Computed values

| Compound | System | Theory | Remark | Result |
|---|---|---|---|---|
| V_O with 2 N substituting for 2 adjacent O, near the amorphous Al₂O₃/amorphous InGaZn₄O₇ interface | 0.2 Å from interface 1 on the amorphous Al₂O₃ side | HISS | one site in one model; one charge is only metastable; the glass itself may hold the carrier; includes a wider rearrangement of the stack; the same calculation in HSE06 missed its lab check | Et − Ev (0/-1), a-InGaZn₄O₇ 3.89 eV; Et − Ev (0/-2), a-InGaZn₄O₇ 3.90 eV; Et − Ev (-1/-2), a-InGaZn₄O₇ 3.91 eV |
| In_Hf defect near the interface between amorphous HfO₂ and the amorphous InGaZn₄O₇ beneath it | at a depth of 1.1 Å in amorphous HfO₂ from interface 1, 7-fold coordinated by O | HISS | one site in one model; the same calculation in HSE06 missed its lab check | Et − Ev (0/-1), a-InGaZn₄O₇ 1.05 eV |